Calculated properties

r²SCAN with semicore states run on amorphous InGaZnO4, O atom (bonded to 1 Ga and 3 Zn at 1.89 to 2.00 Å), defect-free, quenched sample 6 (remark: such values missed their lab check; a learned potential made the glass; the sign means little, as η is near 1) finished: ¹⁷O C_Q = 1.92 MHz